## rhombohedral AlAsSeZn in R3m, rhombohedral, (0001) in-plane biaxial strain of -1%
GGA-PBEsol results
E_strain: 2.367 meV per atom
average of the two in-plane principal stresses (tension taken as positive): -1.487 GPa

## triclinic BaCu2GeS3Se in P1, triclinic, (100) in-plane biaxial strain of -1%
GGA-PBEsol results
E_strain: 1.262 meV per atom
average of the two in-plane principal stresses (tension taken as positive): -0.978 GPa

## orthorhombic perovskite strontium zirconium trioxide in Pnma, orthorhombic, (001) in-plane biaxial strain of +2%
r2SCAN+D3(BJ)-ATM+SOC results
E_strain: 9.546 meV per atom
average of the two in-plane principal stresses (tension taken as positive): 5.425 GPa

## rhombohedral AsLaSSr in R3m, rhombohedral, under +5.4% shear between [11-20] and [0001]
vdW-DF-cx results
E_strain: 12.17 meV per atom
shear stress: 2.530 GPa

## tetragonal ordered Mg0.5Zn0.5O in P4/nmm, tetragonal, -1.5% axial strain in the [100] direction
rMS-RPBEl results
E_strain: 1.393 meV per atom
uniaxial normal stress (compression negative): -3.275 GPa

## ZrTi2Pt3Si3 in P3m1, +2% biaxial strain in the (0001) plane
PET-OMat-S (machine-learned potential) results
E_strain: 12.19 meV per atom
average of the two in-plane principal stresses (tension taken as positive): 5.402 GPa

## monoclinic Al4GaInN3P3 in Cm, monoclinic, -3% axial strain in the [100] direction
SevenNet-l3i5 (machine-learned potential) results
E_strain: 4.491 meV per atom
uniaxial normal stress (compression negative): -2.985 GPa

## tetragonal AlGaN3Sc in I4mm, tetragonal, -0.8% axial strain in the [001] direction
GGA-PBEsol results
E_strain: 0.598 meV per atom
uniaxial normal stress (compression negative): -2.310 GPa